Calculated properties

TiSi2 (space group Cmcm, orthorhombic), Ti-Si divacancy / DFT-PBEsol (remark: the same calculation in r2SCAN missed its lab check on diffusion in compounds) / effective formation energy (stoichiometric crystal at 300 °C): 2.20 eV
adsorbed HF on Cu(111) / optB88-vdW//rev-vdW-DF2 (remark: the same calculation in rev-vdW-DF2 missed its lab check on binding energies) / harmonic free energy of adsorption at 10 Pa (200 °C): 0.70 eV / harmonic free energy of adsorption at 10 Pa (300 °C): 0.88 eV / harmonic free energy of adsorption at 10 Pa (400 °C): 1.05 eV
amorphous Si3N4 with 4.3 NH2 and 4.3 NH per nm², reaction [C3H4F3S]* + MoCl5 → Cl* + [C3H4F3S]MoCl4 at a full inhibitor layer of CF3C2H4SH (bound by CF3C2H4SH + NH2* → C3H4SF3* + NH3; 3.4 per nm²), less one molecule per cell,, 1.16 nm² cell / optB88-vdW//r2SCAN+rVV10 (remark: not checked against measurements; its edge-sharing tetrahedra may be unusually reactive; one patch of a glass that a learned potential made; the reference layer relaxed to a lower form; the slab has a lower form) / transition-state energy (relative to the separated reactants): -0.11 eV / activation barrier (from the adsorbed state): 1.12 eV / reaction energy (from the separated reactants to the adsorbed products): -1.32 eV / reaction energy (from the separated reactants to the separated products): -0.04 eV
InGaZnO4 in the amorphous state, O atom (bonded to 2 Ga and 1 Zn; 2.81 Å from the defect) at interstitial H (charge -1; as a hydroxyl; nearest metals Zn at 2.5 Å, Ga at 2.7 Å, Zn at 2.7 Å, In at 2.8 Å and Zn at 2.8 Å) / LAK on r2SCAN geometries (remark: such values missed their lab check; a learned potential made the glass; metals trap two of the electrons, and in HSE06 such forms are almost never as stable as charge +1; includes a lasting rearrangement of the glass) / quadrupole coupling C_Q of ¹⁷O: 5.18 MHz
Pca2₁ Hf0.5Zr0.5O2 with 6.25% Lu on cation sites, compensated by vacancies on 1.56% of O sites, at zero stress, single quasirandom Hf15Zr15Lu2O63 supercell without domain walls, tensor axes: 1 long axis, 3 along P (P = 0 in fluorite) / DFT (LDA) (remark: not checked against measurements) / elastic constant C44: 85 GPa / elastic constant C55: 87 GPa / elastic constant C66: 123 GPa
amorphous In-Ga-Zn oxide (In:Ga:Zn = 3:1:1), O atom (neighbours Ga at 1.88 Å (which has 4 O), In at 2.13 Å (5 O), In at 2.20 Å (5 O), In at 2.59 Å (4 O); 2.74 Å from the defect) at an O vacancy (charge 0; the missing O was bonded to 2 In and 1 Zn; nearest metals In at 2.0 Å, Zn at 2.1 Å, In at 2.6 Å, In at 2.7 Å and Ga at 3.4 Å) / r2SCAN ΔSCF (remark: not checked against measurements; a learned potential made the glass; it may ionize in a larger cell) / core-level O 1s binding-energy shift (relative to its element's mean in the defect-free film): 0.83 eV
Rh (space group Fm-3m, cubic), free-standing 1.21 nm thick (110) film, number of atomic layers N = 9 / RPBE on rescaled r2SCAN geometries (remark: functionals differ widely on its moments) / largest atomic magnetic moment: 0.00 μB
gas-phase ion-pair formation e⁻ + MoO2Cl(NEt2) → MoOCl(NEt2)⁺ + O⁻ + e⁻ / ωB97M-V//ωB97X-D3(BJ) (remark: not checked against measurements) / thermochemical threshold energy at 0 K: 12.16 eV